Computed values

Crystal & Space group & System & Method & Result \\
\hline
Hf$_2$ZrTaSe$_8$ & P2/m & uniaxial strain ∥ [010]: -0.5% & r2SCAN+D3(BJ) & maximum distance from Ta to its first-shell neighbors 2.620 Å \\
TaMo$_3$S$_8$ & Pmm2 & uniaxial strain ∥ [001]: -2.4% & r2SCAN+D3(BJ) & maximum distance from Ta to its first-shell neighbors 2.430 Å; strain averaged over the two transverse directions 0.474 % \\